When Hf(OMe)4 adsorbed on α-cristobalite SiO2(101) with 4.9 single silanols per nm² (non-dissociative adsorption, θ = 0.61 nm⁻²) is calculated with r2SCAN+rVV10, the minimum Hf-O distance between adsorbate Hf and surface O is 2.38 angstrom, the shortest H···O hydrogen-bond distance (surface O-H donor) is 1.51 angstrom, the largest Δd(Hf-O) on adsorption is 0.145 angstrom and the largest Δd(C-O) on adsorption is 0.031 angstrom.